Computed values

When the protolytic elimination of H2 from RhH(CO)4 + CH3SH to form Rh(CH3S)(CO)4 in the gas phase is calculated with ωB97X-D3(BJ), the distance between the newly bonded Rh and S atoms in the first product is 2.38 Å, the Mayer bond index for the Rh-S bond formed in the first product is 0.94, the Hirshfeld charge of Rh in the first product is 0.20 e, the second-product H–H separation for the newly formed bond is 0.76 Å and the Mayer bond order (MBO) of the H–H bond formed in the second product is 1.00.